* bimolecular gas-phase addition step BH3 + MoO2I2 → MoH(O)(BH2O)I2: ωB97X-D3(BJ) reaction entropy ΔSr (298 K, 1 bar) -129.5 J/(mol K), ΔZPVE from reactants to products 10.3 kJ mol⁻¹
* the gas-phase ligand exchange TaI5 + SiH2Cl2 → TaHI4 + SiHCl2I: ωB97X-D3(BJ) reaction entropy ΔSr (298 K, 1 bar) 20.6 J/(mol K), ΔZPVE from reactants to products -0.2 kJ mol⁻¹
* gas-phase abstraction Ir(acac)(CO)2 + H → Ir(CH3C(O)CHC(CH2)O)(CO)2 + H2, acac: acetylacetonate: ωB97X-D3(BJ) reaction entropy ΔSr (298 K, 1 bar) 18.3 J/(mol K), ΔZPVE from reactants to products -8.3 kJ mol⁻¹
* gas-phase reaction CH3C(O)OH + Si(NH2)4 → NH3 + Si(NH2)3(OC(O)(CH3)), second reactant: a molecular model of an amino group; surface modeled: silicon nitride: ωB97X-D3(BJ) reaction entropy ΔSr (298 K, 1 bar) -8.9 J/(mol K), ΔZPVE from reactants to products -4.7 kJ mol⁻¹
* gas-phase abstraction Rh(Me-amd)(CO)2 + H → Rh(CH3NC(CH2)NCH3)(CO)2 + H2, Me-amd: N,N'-dimethylacetamidinate: ωB97X-D3(BJ) reaction entropy ΔSr (298 K, 1 bar) 8.3 J/(mol K), ΔZPVE from reactants to products -9.3 kJ mol⁻¹
* gas-phase reaction HfCpCl3 + Si(OH)2(OSiH3)2 → Hf(OSi(OH)(OSiH3)2)CpCl2 + HCl, second reactant: a molecular model of a geminal silanol; surface modeled: silica: ωB97X-D3(BJ) reaction entropy ΔSr (298 K, 1 bar) -56.0 J/(mol K), ΔZPVE from reactants to products -9.4 kJ mol⁻¹
* bimolecular gas-phase addition step HCHO + OsO4 → OsO2(HCOO)(OH): ωB97X-D3(BJ) reaction entropy ΔSr (298 K, 1 bar) -134.8 J/(mol K), ΔZPVE from reactants to products 13.1 kJ mol⁻¹
* homogeneous gas-phase silylation step TaF5 + SiHCl3 → Ta(SiCl3)F4 + HF: ωB97X-D3(BJ) reaction entropy ΔSr (298 K, 1 bar) -9.0 J/(mol K), ΔZPVE from reactants to products -2.5 kJ mol⁻¹
* the gas-phase ligand exchange WCl5 + AlI3 → WCl4I + AlClI2: ωB97X-D3(BJ) reaction entropy ΔSr (298 K, 1 bar) 16.2 J/(mol K), ΔZPVE from reactants to products 0.2 kJ mol⁻¹
* homogeneous gas-phase silylation step SiCl4 + SiH4 → SiH3SiCl3 + HCl: ωB97X-D3(BJ) reaction entropy ΔSr (298 K, 1 bar) 23.3 J/(mol K), ΔZPVE from reactants to products -2.7 kJ mol⁻¹
* the gas-phase abstraction Cu(iPr-amd) + Cl → Cu(CH3CH(CH3)NC(CH3)NC(CH3)CH3) + HCl, iPr-amd: N,N'-diisopropylacetamidinate: ωB97X-D3(BJ) reaction entropy ΔSr (298 K, 1 bar) 18.4 J/(mol K), ΔZPVE from reactants to products -15.7 kJ mol⁻¹
* gas-phase reaction SiCl(CH3)3 + Si(OOH)(OSiH3)3 → Si(CH3)3(OOSi(OSiH3)3) + HCl, second reactant: a molecular model of a hydroperoxide; surface modeled: silica: ωB97X-D3(BJ) reaction entropy ΔSr (298 K, 1 bar) -41.0 J/(mol K), ΔZPVE from reactants to products -10.9 kJ mol⁻¹